With r2SCAN with HSE06 band edges, we obtain for a boron-on-oxygen substitution in baddeleyite-type HfO2 (on the 4e site with 3 Hf + 1 O neighbours at a mean 2.19 Å) (remark: a charge may not be stable; the host's gap may be too narrow) a transition level above valence band (+1/0) of 4.30 eV, a transition level below conduction band (+1/0) of 1.39 eV, a transition level above valence band (0/-1) of 4.50 eV, a transition level below conduction band (0/-1) of 1.19 eV, a transition level above valence band (-1/-2) of 4.64 eV and a transition level below conduction band (-1/-2) of 1.04 eV.
Calculations on the gas-phase dissociation AsH(vinyl) → As(vinyl) + H with CCSD(T)//ωB97X-D3(BJ) (remark: not checked against measurements) yield a bond dissociation energy at 0 K of 2.89 eV.
With PBE0-D3(BJ)//ωB97X-D3(BJ), we obtain for the gas-phase dissociative ionization e⁻ + Mg(OH)2 → Mg(OH)⁺ + OH + 2 e⁻ (remark: not checked against measurements) a thermochemical threshold energy at 0 K of 11.95 eV.
Calculations on the K + Nb system (two neutral atoms in free space) (lowest electronic state found, relative to the separate atoms) with scalar-relativistic MP2 (remark: not checked against measurements) yield an interaction energy (0.35 Å apart) of 3858.5 eV, an interaction energy (0.4 Å apart) of 2678.2 eV, an interaction energy (0.45 Å apart) of 1908.1 eV, an interaction energy (0.5 Å apart) of 1404.9 eV, an interaction energy (0.6 Å apart) of 818.6 eV and an interaction energy (0.7 Å apart) of 504.1 eV.
Calculations on the gas-phase ion-pair formation e⁻ + Rh(thd)(CO) → Rh(thd)⁻ + CO⁺ + e⁻ (thd: 2,2,6,6-tetramethyl-3,5-heptanedionato) with B2GP-PLYP-D3(BJ)//ωB97X-D3(BJ) (remark: not checked against measurements; a ground state's spin is unsure) yield a thermochemical threshold energy at 0 K of 15.99 eV.
Calculations on Ca3Ag8 in Im-3m (r2SCAN structure) with LAK + Boltzmann transport with a constant relaxation time (remark: the same calculation in r2SCAN missed its lab check on Hall coefficients for a constant mean free path) yield an ordinary weak-field Hall coefficient at 295 K (negative if electron-like) of -4.82 ×10⁻¹⁰ m³/C.
Calculations on the gas-phase reaction MoF6 + Si(NH2)4 → Mo(NH2)F5 + SiF(NH2)3 (second reactant: a molecular model of an amino group; surface modeled: silicon nitride) with PW6B95-D3(BJ)//ωB97X-D3(BJ) (remark: not checked against measurements) yield a reaction enthalpy at 298 K of -73.8 kJ/mol.
Calculations on solid Cu(C14H28N3OS)2 (C14H28N3OS has SMILES CC(C)N(C(=O)N=C([S-])N(C(C)C)C(C)C)C(C)C) (molecular crystal, space group P-1, 1 formula unit per primitive cell) with rev-vdW-DF2 (remark: this method missed its lab check on differences between like compounds) yield a change in zero-point energy on sublimation of -4.1 kJ/mol.
With ωB97M-V/C-PCM//B3LYP-D4, we obtain for the oxidative attack of H2SO5 on the Si–Ge bond of the Si(GeH3)(OH)2–GeH3 cluster model of SiGe in water (3 further explicit waters, etchant at 1 mol/L, its parts already together, one-step oxidation) (remark: this method missed its lab check; a structure keeps a stray imaginary mode) a Gibbs energy of the transition state relative to the separated reactants (Si-O forms, Ge-O forms, Si-Ge breaks, O-O breaks and 2 H transfers, 25 °C) of 106.8 kJ/mol.
With TASK on r2SCAN geometries, we obtain for Si (Fd-3m) with In on 1.85% of the Si sites (9.2×10²⁰ cm⁻³) (periodic array of neutral dopants, at the undoped r2SCAN lattice, no spin-orbit coupling) (remark: the same calculation in HSE06 missed its lab check) a calculated change in the band gap (undoped host with as many holes in jellium) of 0.020 eV, an optical effective mass (undoped host with as many holes in jellium) of 0.339 m_e and a unscreened plasma energy (undoped host with as many holes in jellium) of 1.93 eV.
Calculations on single Ti atom on free-standing ML 1H-MoS2 with a pair of nearest-neighbour vacant S columns with rev-vdW-DF2 on r2SCAN+rVV10 geometries (remark: not checked against measurements; leaving the opening costs more) yield a barrier to pass through the sheet from where it lands of 1.90 eV.
With PBEsol, we obtain for tetragonal (P42/nmc) HfO2 with La on 6.25% of the cation sites and Nb on 6.25% of the cation sites (clamped to the polar phase's (001) plane at 0% biaxial strain, in its own lowest orientation, one quasi-random Hf28La2Nb2O64 cell) (remark: the same calculation in r2SCAN+rVV10 missed its lab check; the tetragonal cell is distorted, and is tetragonal only on average) a mean static permittivity (at fixed strain) of 48.7, a static permittivity normal to the film (at fixed strain, with its fourfold axis in the film's plane) of 65.4, a lowest principal static permittivity (at fixed strain) of 21.0, a middle principal static permittivity (at fixed strain) of 55.3 and a highest principal static permittivity (at fixed strain) of 69.8.
With optB86b-vdW, we obtain for parallel-stacked bilayer MoSe2 in AbA BcB registry (under a vertical pressure of 1 GPa, sites lettered from the bottom, anions in capitals) (remark: not checked against measurements; sensitive to the choice of valence shells) an interlayer spacing between the facing atomic planes of 3.047 Å.
With RPBE//rev-vdW-DF2, we obtain for CHCCC adsorbed on the Ru(0001) surface (remark: the same calculation in rev-vdW-DF2 missed its lab check) a formation energy (against CH4(g) and H2(g)) of 6.36 eV.
Calculations on the gas-phase dissociative ionization e⁻ + HfCp2(OH)2 → HfCp2(OH)⁺ + OH + 2 e⁻ with PBE0-D3(BJ)//ωB97X-D3(BJ) (remark: not checked against measurements) yield a thermochemical threshold energy at 0 K of 10.16 eV.
Calculations on As substituting for N at an intrinsic stacking fault (ISF) on (111) in GaN in #216 (charge 0) with r2SCAN (remark: not checked against measurements) yield a segregation energy (on the site nearest the fault plane, negative if bound) of 0.095 eV, a segregation energy (on the lowest site near the fault, negative if bound) of -0.011 eV and a change in the fault energy per 1% of sites (estimated for a dilute random solution) of 2.5 mJ/m².